Within r2SCAN+rVV10, the band of the Ge-H stretch of GeH3 bonded to Ge (one mode per cell) at the reacting site before the step GeH3* → GeH* + H2(g) (at two bonded surface atoms (Ge-GeH3 and Ge-H)) on otherwise hydrogen-covered silicon (110) face (1.3 nm² cell) is found to have a mean internuclear distance r of the bonds taking part in the stretch of 1.524 angstrom and a Cartesian interatomic force constant along the bond of 16.1 eV/Å².

Ta on Bi's site in BiSbTe3 in P2/m (an ordered alloy) was studied in r2SCAN+rVV10 with HSE06 band edges (remark: a further charge may be stable; this method missed its lab check), where its most positive stable charge equals 2 e and its lowest value of q among the stable charge states equals 0.00 e.

Within HSE06 + Boltzmann transport with a constant mean free path, La2PI2 in P-3m1 (r2SCAN structure) (remark: the same calculation in r2SCAN missed its lab check; without dispersion, so weakly bound layers or chains may lie too far apart; so anisotropic that a polycrystal's value can lie far from the mean; numerically unsure, as it hardly conducts in one direction) is found to have an apparent Hall density at T = 295 K based on the magnitude of the average RH of 0.870 ×10²² cm⁻³.

Within rev-vdW-DF2, Br adlayer on the mixed Al/Sc-terminated Al3Sc(111) surface (1.16 nm² cell) (remark: lies above a mixture of thinner and denser layers in rev-vdW-DF2) is found to have a work function at a coverage of 8.6 per nm² of 4.90 eV and a q_Bader per adsorbate (average, 8.6 nm⁻²) of -0.70 e.